Formula	System	Theory	Remark	ΔEB(O 1s) with respect to the pristine-film O average [eV]
amorphous In-Ga-Zn-O (In:Ga:Zn = 3:1:1)	O atom (neighbours Ga at 2.01 Å (which has 5 O), In at 2.20 Å (5 O), In at 2.20 Å (5 O), In at 2.27 Å (5 O)), defect-free, quenched sample 3	LAK ΔSCF on r²SCAN geometries	not checked against measurements; a learned potential made the glass	-0.07